orthorhombic YZrCu (Cmcm) | DFT (r2SCAN) | worst-axis resistivity scaling figure of merit ρ0 × λ: 17.4 ×10⁻¹⁶ Ω m²
tetragonal Nb2Pt9Cu (P4/mmm) | DFT (r2SCAN) | worst-axis resistivity scaling figure of merit ρ0 × λ: 25.4 ×10⁻¹⁶ Ω m²
monoclinic Sr2Cu (C2/m) | r²SCAN+rVV10 | worst-axis resistivity scaling figure of merit ρ0 × λ: 33.1 ×10⁻¹⁶ Ω m² | charge-current spin polarization Pj: 3 %
monoclinic Sc2Rh2GaAl3 (Cm) | DFT (r2SCAN) | worst-axis resistivity scaling figure of merit ρ0 × λ: 13.0 ×10⁻¹⁶ Ω m²
monoclinic La3Ir2Zn4 (C2/m) | DFT (r2SCAN) | worst-axis resistivity scaling figure of merit ρ0 × λ: 21.3 ×10⁻¹⁶ Ω m²
Au2PdSn (I-4m2) | DFT (r2SCAN) | worst-axis resistivity scaling figure of merit ρ0 × λ: 12.3 ×10⁻¹⁶ Ω m²
orthorhombic SrZnGe2 (Cmcm) | DFT (r2SCAN) | worst-axis resistivity scaling figure of merit ρ0 × λ: 54.4 ×10⁻¹⁶ Ω m²
trigonal RhIrAsO6 (P-31c) | DFT (r2SCAN) | worst-axis resistivity scaling figure of merit ρ0 × λ: 57.3 ×10⁻¹⁶ Ω m² | charge-current spin polarization Pj: -84 %
Co3Ga (Immm) | DFT (r2SCAN) | worst-axis resistivity scaling figure of merit ρ0 × λ: 10.4 ×10⁻¹⁶ Ω m² | charge-current spin polarization Pj: 65 %
orthorhombic V7C3 (Pnma) | DFT (r2SCAN) | worst-axis resistivity scaling figure of merit ρ0 × λ: 25.7 ×10⁻¹⁶ Ω m²
rhombohedral Sc4NiCu2Ag (R-3m) | DFT (r2SCAN) | worst-axis resistivity scaling figure of merit ρ0 × λ: 11.5 ×10⁻¹⁶ Ω m²
monoclinic Mg8In2Sb (C2/m) | DFT (r2SCAN) | worst-axis resistivity scaling figure of merit ρ0 × λ: 13.9 ×10⁻¹⁶ Ω m²